Computed values

## gaseous MgCp(tBu), name: (tert-butyl)(cyclopentadienyl)magnesium
ωB97M-V//ωB97X-D3(BJ) results
C 2p character of the orbital vacated on vertical ionization: 62 %
H 1s character of the orbital vacated on vertical ionization: 19 %
Mg 3s character of the orbital vacated on vertical ionization: 12 %
r_rms (ionized orbital, vertical ionization): 1.7 angstrom